DFT results

Pt2S3Te (space group P-1), at 2 GPa; PBEsol; distance from platinum to the furthest atom in its first coordination sphere: 2.628 Å; relative volume change: -5.640 %
Mn$_3$Co$_2$PtNi$_2$ intermetallic (space group Fmm2), biaxially strained by -1.2% in the (001) plane; PBEsol (remark: doubtful); distance from platinum to the furthest atom in its first coordination sphere: 2.567 Å; ε$_{zz}$ (z normal to the (001) plane): 1.113 %
Fe$_5$PtPdNi intermetallic (space group Amm2), biaxially strained by +1% in the (001) plane; PBEsol; distance from platinum to the furthest atom in its first coordination sphere: 2.630 Å; ε$_{zz}$ (z normal to the (001) plane): -1.394 %
magnesium platinum boride Mg$_2$Pt$_4$B (space group Cmmm), biaxially strained by -3% in the (001) plane; r2SCAN; distance from platinum to the furthest atom in its first coordination sphere: 2.151 Å; ε$_{zz}$ (z normal to the (001) plane): 2.214 %